DFT results

Calculations on Cmcm YSi(001) on I4/mmm KAgO(110) with r2SCAN+rVV10 (remark: this method failed a lab check: work of separation) yield an interface separation energy of 1.24 J m-2.

With r2SCAN+rVV10, we obtain for Au(111) on V2C(110) a work of interfacial separation per unit area of 3.08 J m-2, a W_adh (upper limit 2 × metal surface energy) of 2.45 J m-2, a contact angle θ of 0 degrees and an interfacial distance of 1.80 Å.